Crystal	Space group	Case	Method	Remark	Result
ordered Ge1.5Si1.5N4	P-6, no. 174	neutral vacancy on the germanium sublattice, 28-atom supercell	HSEsol	doubtful	calculated largest gap near EF 2.100 eV; total spin magnetic moment of the cell 4 Bohr magnetons
SnPbZr6O8F12	F-43m	-	SevenNet-0 (machine-learned potential)	-	modulus of rigidity (Hill average) 62.66 GPa; Hill Young's modulus EH 164.3 GPa; highest zone-center phonon frequency of the computed cell 587.2 cm⁻¹; E_mix (ref. PbZr3O4F6 and SnZr3O4F6, both Fm-3m) -2.757 meV per atom; Poisson's ratio νH in the Hill approximation 0.311; speed of sound (longitudinal, polycrystalline) 6.157 km s⁻¹
NiCoCs2Cl6	P-3m1, no. 164	neutral cesium interstitial, 30-atom supercell	DFT-PBE	-	total spin magnetic moment of the cell 14 Bohr magnetons; largest on-site spin moment 2.403 Bohr magnetons
AlInMgO4	R3m, no. 160	-	DFT-PBE	-	calculated largest gap near EF 2.689 eV; calculated gap between the highest occupied and lowest unoccupied levels 2.689 eV
(010)-oriented NiFe5 surface	Cmmm, no. 65	film thickness 5.9 Å	EAM (force field)	-	surface energy γ 1.61 J m⁻²
(001)-oriented VCa2N3 surface	C2/c, no. 15	film thickness 17.2 Å	DFT-PBEsol	-	mean nearest-neighbour (NN) spacing 1.972 Å; slab thickness d between the centres of the outermost atoms 16.22 Å; min. internuclear distance 1.704 Å
ordered Bi2Se0.5S2.5	Pm, no. 6	-	SevenNet-l3i5+D3(BJ) (machine-learned potential)	-	modulus of rigidity (Hill average) 18.04 GPa; Hill Young's modulus EH 46.59 GPa; highest zone-center phonon frequency of the computed cell 254.8 cm⁻¹; E_mix (ref. Bi2Se3 and Bi2S3, both R-3m) -2.208 meV per atom
ordered Ga0.5Al0.5N	P3m1, no. 156	lead replacing gallium (site 1 of 2), substituted fraction x = 1/8	DFT-PBEsol	-	substitution energy E_sub 4.75 eV